Calculated properties

gas-phase reaction MoOClI⁻ → MoClI⁻ + O; ωB97M-V//ωB97X-D3(BJ) (remark: not checked against measurements); 0 K dissociation energy: 6.19 eV